compound & space group & method & result \\
\hline
La3Pd3In2Sn & Amm2 & r2SCAN & shortest Pd–Sn bond length 2.81 Å; shortest Pd–In bond length 2.84 Å; shortest La–Pd bond length 3.13 Å \\
YNiZn & Pnma & r2SCAN & shortest Ni–Zn bond length 2.54 Å; shortest Y–Ni bond length 2.83 Å \\
Tl2MoF6 & P-3m1 & r2SCAN+U & shortest Mo–F bond length 1.97 Å; shortest Tl–F bond length 2.87 Å \\
C28H30MnN6O8S2 & P-1 & r2SCAN+rVV10 & shortest N–Mn bond length 2.16 Å \\
ScMg8Pt6 & R-3 & r2SCAN & shortest Mg–Pt bond length 2.68 Å; shortest Sc–Pt bond length 2.70 Å \\
RbTcO2F4 & P-421m & r2SCAN+rVV10 & shortest Tc–O bond length 1.67 Å; shortest Tc–F bond length 1.87 Å; shortest Rb–F bond length 2.70 Å \\
AgHgBr4 & C2/m & r2SCAN+rVV10 & shortest Ag–Br bond length 2.64 Å; shortest Hg–Br bond length 2.71 Å \\
W2MoTe2Se2S2 & P3m1 & r2SCAN+rVV10 & shortest W–S bond length 2.44 Å; shortest Mo–Se bond length 2.53 Å; shortest W–Te bond length 2.69 Å \\